Calculated properties

| Compound | Symmetry | Case | Method | Remark | Zr-91 spin-dipolar hyperfine constant A_dip (A∥ = A_iso + 2A_dip) [MHz] |
|---|---|---|---|---|---|
| monoclinic ZrO₂ | - | hafnium–gallium complex (Hf_Zr–Ga_Zr), charge 0, spin 1/2, about C1 symmetry, nucleus: Zr with 7 O at 2.05 to 2.29 Å, 2.29 Å from the atom with the most spin | HSE06 hybrid DFT | a lower, rearranged state exists; the isotropic part lacks core polarization | 0.58 |
| HfZrO4 | Pc | F on O's site next to F on O's site, polar orthorhombic phase, Hf and Zr in alternate (001) planes, charge -1, spin 1/2, on the O site with 1 Hf and 2 Zr at a mean 2.11 Å and the O site with 1 Hf and 2 Zr at a mean 2.11 Å, about C1 symmetry, nucleus: Zr with 6 O at 2.09 to 2.55 Å and 1 F at 2.14 Å, 3.31 Å from the atom with the most spin | HSE06 hybrid DFT | hardly checked against measurements for such a metal; this charge is never the stable one; the orbital term is left out, and may be large; the isotropic part lacks core polarization | -8.01 |